DFT results

formula	symmetry	case	method	remark	result	experimental value
monoclinic ordered W0.5Mo0.5O3	P21	+1% (001) biaxial strain	DFT (PBEsol)	-	atomic volume 14 Å3/atom	-
ordered PbTe0.75Se0.25	-	2D form	HSEsol	-	theoretical Eg (direct) 1.652 eV	-
tetragonal ordered Cd0.2Zn0.8O	I-4m2	-	SevenNet-0 (machine-learned potential)	without LO-TO splitting	highest Γ-point phonon frequency 502 1/cm	-
alpha′-Ag3In	-	-	DFT-LDA	-	average vF 12.54 10⁵ m/s	-
rhombohedral PbZnSe2	R-3m	at 1 GPa	r2SCAN meta-GGA	-	atomic volume 23 Å3/atom	-
hexagonal LaNiAl	P-62m	-	DFT (PBEsol)	-	theoretical band gap 0.0 eV	LaNiAl (phase not stated): band gap = 0 eV (a metal, no gap)
orthorhombic ordered Sc0.5In0.5N	Pmmn	-	PET-MAD-S 1.6 (machine-learned potential)	without LO-TO splitting	highest Γ-point phonon frequency 594 1/cm	-
orthorhombic ordered Zr0.5Ti0.5H	Pmmm	+2% (010) biaxial strain	DFT (PBE)	-	near-Fermi-level density of states (DOS, window half-width ≈ 0.2 eV) 0.601 states/eV per atom; average vF 2.682 10⁵ m/s; strain-induced change in total energy 6.190 meV/atom; average of the two in-plane principal stresses (tension taken as positive) 4.267 GPa	-
orthorhombic Ba3SrZr2O8	Amm2	-	DFT (PBEsol)	doubtful	electron band mass 0.52 m0	-
rhombohedral Pd3Cu3Sn2	R3m	-	DFT (PBEsol)	-	near-Fermi-level density of states (DOS, window half-width ≈ 0.2 eV) 0.347 states/eV per atom	-
tetragonal Ag6InSn	P4/mmm	-	DFT-LDA	-	formation energy from the elements 0.0 eV/atom	-
trigonal HgZn2SeTe2	P3m1	-	Stillinger-Weber (force field)	-	atomic volume 28 Å3/atom	-